With DFT (r2SCAN), we obtain for an In atom (bonded to 5 O; to 6 O without the defect; 3.16 Å from the defect) at interstitial H (charge -1; as a hydroxyl; nearest metals Ga at 2.7 Å, Zn at 2.7 Å, In at 2.8 Å, In at 3.0 Å and In at 3.2 Å) in amorphous 10:1:1 indium-gallium-zinc oxide (remark: such values missed their lab check, which had only other elements; a learned potential made the glass; it may ionize in a larger cell; metals trap two of the electrons, and in HSE06 such forms are almost never as stable as charge +1; includes a lasting rearrangement of the glass) a ¹¹⁵In quadrupolar coupling constant C_Q of 209 MHz and an electric-field-gradient (EFG) asymmetry η of 0.38.
With r²SCAN+rVV10 on rev-vdW-DF2 geometries, we obtain for an ordered monolayer of the carboxylic acid C12H25NO2 (R-COOH → RCOO* + ½ H2, R = 11-aminoundecyl) on bare Ta(110) (remark: this kind of calculation missed its lab check; at one density or more, a carboxylate has bent over, and binds through its carbon too) a molecular areal density of lowest energy per molecule (candidates 3.72, 4.35 and 5.21) of 3.72 molecules/nm².
With RPBE on r²SCAN geometries, we obtain for solute Mg atoms in MoP (P-6m2) (chemical potentials bounded by the elemental phases or spontaneous vacancy formation, competing compounds not considered) (remark: not checked against measurements) an equilibrium E_a for interstitial diffusion from the ground-state site, Mo-rich of 5.18 eV and an equilibrium E_a for interstitial diffusion from the ground-state site, P-rich of 6.43 eV.
Calculations on the removal of one surface atom as NF3(g) on NbN(100) from a bare start, with 5.2 N per nm² substituted, each by 3 F (0.78 nm² supercell) with rev-vdW-DF2//r²SCAN+rVV10 (remark: not checked against measurements; a rebuilt layer, which a real surface needn't reach; an upper bound; the slab may be too thin) yield an E_rem, lowest value among the sites found, any ligands sourced from the surface of 13.52 eV.
With RPBE, we obtain for Sn_3 cluster on Ru(0001) fully covered with H occupying the fcc hollow sites (most stable cluster geometry obtained, surface reaction not included) (remark: the same calculation in r2SCAN+rVV10 missed its lab check; includes the adatoms' reaction with the surface's H; a cluster reacted with the surface in this method) a cluster binding energy per atom vs. separated adatoms on the surface (positive = bound) of 0.00 eV and a reaction energy for cluster(N) → cluster(N−1) + isolated adatom, all adsorbed of -0.03 eV.
Calculations on a Zn atom (neighbours O at 1.93, 1.96, 2.17 and 2.38 Å; H at 1.66 Å; nearest metal In at 2.65 Å; 1.66 Å from the defect) at an O vacancy with one H 3.0 Å away (charge -1; as H on metal; the missing O was bonded to 1 In, 1 Ga and 1 Zn; the metals nearest to the vacant site are Zn at 1.6 Å, In at 2.0 Å, Ga at 2.5 Å, Zn at 3.1 Å and Zn at 3.5 Å) in amorphous InGaZnO4 (cooled at 270 K/ps) with LAK ΔSCF on r²SCAN geometries (remark: not checked against measurements; a learned potential made the glass; it may ionize in a larger cell; metals trap two of the electrons, and in HSE06 such forms are almost never as stable as charge +1; includes a lasting rearrangement of the glass; without the cell's charged background, about 0.2 eV higher per unit of positive charge) yield a ΔE_B(Zn 2p) with respect to the pristine-film Zn average of 0.25 eV.
Calculations on a shorted capacitor of polar (Pca21) Hf0.5Zr0.5O2 (001) between W(110) electrodes (8 cation planes thick, ordered alloy, bcc W strained to fit the film, abrupt single-domain model, polarization counted from cubic fluorite, with 1/2 N added for each outermost cation at its top interface) with LDA on r²SCAN+rVV10 geometries (remark: not checked against measurements; such voltages were far off in lab checks, mostly with the wrong sign) yield a V_bi at D = 0 (top electron barrier minus bottom) of 0.05 V.
Calculations on an O atom (bonded to 3 Ga at 1.85 to 1.96 Å) in amorphous GaZnO_x (Ga/Zn = 5/1) (undefected host, quenched structure no. 6) with HSE06 on r²SCAN geometries (remark: such values missed their lab check; a learned potential made the glass) yield a C_Q(¹⁷O) of 3.68 MHz.
With HSE06-D3(BJ)//r²SCAN+rVV10 with a ωB97M-V cluster correction, we obtain for the reaction O-SiH(OH)2* + H2O → O-Si(OH)3* + H2 (co-reactant's ligand exchange; following O-H* + SiH(NMe2)3 → O-SiH(NMe2)2* + HNMe2 and then O-SiH(NMe2)2* + H2O → O-SiH(NMe2)(OH)* + HNMe2 and then O-SiH(NMe2)(OH)* + H2O → O-SiH(OH)2* + HNMe2; the grafted Si is bonded to one O of the surface) on α-cristobalite SiO2(101) surface with 4.9 single silanol groups/nm² (cell area 1.63 nm²) (remark: not checked against measurements) an adsorption energy prior to reaction (negative values indicate binding) of -0.74 eV, a ΔE from infinitely separated reactants to infinitely separated products of -0.84 eV, a reaction energy from isolated reactants to adsorbed products (before desorption) of -0.95 eV and a desorption energy E_des of the gaseous product of 0.11 eV.
With DFT (r2SCAN), we obtain for Nb_i migration in RhSi (Pnma) (lattice parameters b < a < c) a Bader charge of Nb in the lowest-energy configuration of 1.22 e, a m_Nb, lowest-energy state of 0 μB, a relaxation volume in the lowest-energy state of 26.3 Å³, a d_min(Nb-Rh) in the lowest-energy configuration of 2.45 Å and a d_min(Nb-Si) in the lowest-energy configuration of 2.53 Å.
Calculations on the gas-phase ligand exchange ScH2Cl + AlH3 → ScH3 + AlH2Cl with ωB97X-D3(BJ) yield a length of the reacting Sc–Cl bond in the first reactant of 2.29 Å, a Sc-Cl Mayer BO (reacting bond, reactant 1) of 1.01, a net charge on the Sc atom in reactant 1 by Hirshfeld partitioning of 0.72 e, a bond distance d(Al–H) (reactant 2, reacting bond) of 1.59 Å, a Mayer's bond order for the reacting aluminum-hydrogen bond in the second-listed reactant of 0.95 and a net atomic charge of Al in the second reactant from Hirshfeld analysis of 0.49 e.
With HSE06 on r²SCAN geometries, we obtain for a Zn atom (bonded to 4 O; 2.54 Å from the defect) at interstitial H (charge -1; as a hydroxyl; nearest metals Zn at 2.5 Å, Zn at 2.7 Å, In at 2.8 Å, Zn at 2.8 Å and In at 3.1 Å) in amorphous InZnO_x (In/Zn = 1/2) (remark: such values missed their lab check; a learned potential made the glass; it may ionize in a larger cell; metals trap two of the electrons, and in HSE06 such forms are almost never as stable as charge +1; includes a lasting rearrangement of the glass) a ⁶⁷Zn NMR quadrupolar coupling parameter C_Q of 13.8 MHz.
Calculations on an extra Be atom in porous organosilicate glass (SiCOH) with two methyl groups to three Si (charge 0, mean over cells' lowest sites) with DFT (r2SCAN) (remark: this method missed its lab check; the glass is a bond-switching model) yield a minimum interatomic distance to Be of 1.43 Å.
Calculations on a slab model of the tetragonal Hf0.5Zr0.5O2 (100) surface (P42/nmc, free-standing, 8 cation layers) (3 HCl adsorbed on each side of the slab per 37 Å² cell, Hf and Zr on alternating planes, indexed to a 3.6 × 3.6 × 5.2 Å bulk cell) with PBEsol on r²SCAN+rVV10 geometries (remark: not checked against measurements; some molecules are loosely bound and turn easily; sensitive to the arrangement of H) yield a magnitude of the vacuum-level step across the film of 0.00 eV.
With TASK, we obtain for substitutional Sn on an In site with added F near the amorphous HfO2/amorphous In2O3 interface (d_int = 6.6 Å (in a-In2O3, from interface #1)) (remark: one site in one model; a metastable level in HSE06; the glass itself may hold the carrier; the passivant doesn't stay bonded at the defect; includes a wider rearrangement of the stack; involves a charge at which the stack's own anions bond to each other; the same calculation in HSE06 missed its lab check) a defect level (+2/+1) above E_V of a-In2O3 of 1.09 eV.
With PBEsol + Landauer transport, we obtain for O solute at the fcc Rh Σ5 (001) twist boundary (interstitial segregant, 2.77 atoms/nm² of boundary) (remark: the same calculation in r2SCAN missed its lab check on pure metals' clean boundaries; may not be converged) a solute-induced increase in specific grain boundary resistance of -0.007 fΩ m², an areal resistance of 0.414 fΩ m², a R̄ of 49.5 % and a Landauer conductance per unit area of 1.194 ×10¹⁵ S/m².
With HSE06 on r²SCAN geometries, we obtain for an O atom (bonded to 3 In; 3.08 Å from the defect) at interstitial H (charge -1; as H on metal; nearest metals In at 1.8 Å, In at 2.0 Å, Ga at 2.9 Å, In at 3.1 Å and In at 3.3 Å) in amorphous In-Ga oxide (In:Ga = 3:1) (remark: such values missed their lab check; a learned potential made the glass; usually not the lowest form at this charge) a C_Q(¹⁷O) of 5.52 MHz.
Calculations on a Sc dopant on a La site in hexagonal La2O3 (spin state with total moment 1 μB for defect charge +1 and 0 μB for defect charge 0) with hybrid DFT (HSE06) yield a configuration-coordinate difference ΔQ between the q = +1 and q = 0 equilibrium geometries of 3.44 amu^½ Å and a peak atomic displacement for the +1/0 charge-state pair of 0.16 Å.
Calculations on the reaction IrF6* → IrF5* + F* on Al/Ir-terminated IrAl(110) precovered with 6.8 CH3 per nm² (1.02 nm² cell) with optB88-vdW//rev-vdW-DF2 (remark: the same calculation in rev-vdW-DF2 missed its lab check on clean surfaces' barriers; the saddle has no imaginary mode on a rigid slab; any barrier to entering the layer is left out) yield an apparent activation barrier, referenced to the gas-phase reactant of -4.07 eV.
With LAK on r²SCAN geometries, we obtain for a Ga atom (bonded to 4 O; 3.30 Å from the defect) at an O vacancy holding one H (charge -1; as H on metal; the missing O was bonded to 2 In and 2 Zn; nearest metals In at 1.7 Å, In at 2.1 Å, Zn at 2.3 Å, Zn at 2.3 Å and In at 3.2 Å) in amorphous 4:2:3 indium-gallium-zinc oxide (remark: such values missed their lab check; a learned potential made the glass; metals trap two of the electrons, and in HSE06 such forms are almost never as stable as charge +1) a nuclear quadrupole coupling constant C_Q of ⁷¹Ga of 19.0 MHz.
With hybrid DFT (HSE06), we obtain for a missing Si atom close to the Al2O3/Si(001) heterointerface (3.0 Å into the Si from interface 2, the lower (001) face of Si against Al2O3, at a site bonded to 4 Si) (remark: one site in one model; a nearby site is lower; a lower state of another sort isn't counted; a broken-symmetry spin state; this method missed its lab check) a +1/0 CTL with respect to the VBM of Si of 0.02 eV, a (+1/0) charge transition level below the CBM of Si of 1.10 eV, a defect level (+1/0) above E_V of a-Al2O3 of 3.44 eV and a conduction band minimum of amorphous Al2O3 minus the (+1/0) charge transition level of 2.00 eV.
With DFT (r2SCAN), we obtain for an La atom dissolved interstitially in amorphous Al3O3N (charge q = +1, E_F − E_VBM = E_g/2, mean of the per-cell minimum-energy sites) (remark: not checked against measurements; a learned potential made the glass) an E_sol (ref. bulk La) of -0.64 eV and an incorporation energy relative to an isolated La atom of -4.57 eV.
Calculations on a Ru dopant on a Ti site in rutile O2Ti (spin state with total moment 2 μB for defect charge 0 and 1 μB for defect charge -1) with HISS (remark: depends on the cell's size; such values missed their lab check) yield a PL FWHM (0 K, electron capture, initial charge 0) of 0.57 eV.
With DFT (r2SCAN), we obtain for an In atom (bonded to 6 O at 2.11 to 2.31 Å) in amorphous In-Ga oxide (In:Ga = 2:1) (defect-free, quenched sample 5) (remark: such values missed their lab check, which had only other elements; a learned potential made the glass) a ¹¹⁵In quadrupolar coupling constant C_Q of 168 MHz and an electric-field-gradient (EFG) asymmetry η of 0.24.
With r²SCAN+rVV10, we obtain for the band of the C-H stretch of CH3 bonded to N (the higher in wavenumber of 2 such; 2 modes per cell) at the reacting site before the step NMe2* + H* → HNMe2 (earlier: HNMe2 dissociates at a bond to H) on pristine Mo(110) slab (1.1 nm² surface cell) (remark: such values missed their lab check in r2SCAN+rVV10) an ω_harm (lowest mode of the band) of 2977 cm^-1 and a maximum harmonic wavenumber among the band's modes of 2982 cm^-1.
Calculations on a B interstitial defect in ordered Mg0.125Zn0.875Se (F-43m) (ordered alloy) with G0W0 from r²SCAN + r²SCAN relaxation energies (remark: a lower state may be missing; the host's gap may be too narrow; not converged with the cell's size; not checked against measurements) yield a transition level ε(0/-) measured from the VBM of 2.54 eV.
With r²SCAN+rVV10 on r²SCAN geometries, we obtain for Pt interstitial in hydrogenated amorphous silicon carbonitride (a-SiCN:H, 39 at.% H) (midgap Fermi level) (remark: not checked against measurements; the glass is a bond-switching model) a lowest-energy charge state of 0.00 e.
Calculations on As on Ga's site with added H near the interface of Al2O3 on cation-terminated In0.5Ga0.5As(001) (In0.5Ga0.5As side, 3.1 Å from interface 1, i.e. the upper (001) face of In0.5Ga0.5As with cation termination meeting Al2O3) with hybrid DFT (HSE06) (remark: one site in one model; the defect moves or rebonds away from this site; its depth differs with its charge; not checked against measurements) yield a binding energy of H relative to a free H atom (positive if bound), charge state 0 before and after binding of 1.63 eV.
Calculations on a Ga atom (bonded to 5 O; 3.83 Å from the defect) at an O vacancy (charge 0; the missing O was bonded to 2 In and 2 Ga; nearest metals In at 2.0 Å, Ga at 2.0 Å, Ga at 2.4 Å, In at 2.9 Å and In at 3.4 Å) in amorphous In-Ga oxide (In:Ga = 1:1) with DFT (r2SCAN) (remark: not checked against measurements; a learned potential made the glass; with the core hole its sign may differ) yield an initial-state Ga 1s core-level shift (CLS) from the mean Ga binding energy in the defect-free film of 0.25 eV and a ΔE_B(Ga 1s, initial state) with respect to the same site in the defect-free cell of 0.01 eV.
With a collision-limit estimate on PBE0-D3(BJ), we obtain for the gas-phase reaction Pt(PF3)2 → Pt(PF3) + PF3 (remark: not checked against measurements) a log₁₀ of the upper-bound high-pressure-limit rate coefficient in s⁻¹ at 300 °C of 0.5.
Calculations on an Os dopant on an Al site in AlN (charge -2, spin 3/2, about C3v symmetry, nucleus: Al with 4 N at 1.83 to 1.91 Å, 3.36 Å from the atom with the most spin, mean of 3 alike) with DD-PBE0 on HSE06 geometries yield a ²⁷Al C_Q of -4.82 MHz and a net spin within the atom's Voronoi cell of 0.011 electrons.
With RPBE//rev-vdW-DF2, we obtain for adsorbed Al(CH3)3 splitting into adsorbed Al(CH3)2 and CH3 on Al/Ni-terminated NiAl(110) predosed with 1.2 iPr-dad per nm² (1.64 nm² cell, iPr-dad: 1,4-diisopropyl-1,4-diazabutadiene) a reverse barrier height, E_b,rev, from products at infinite separation on the surface of 0.29 eV and an apparent activation barrier, referenced to the gas-phase reactant of 0.72 eV.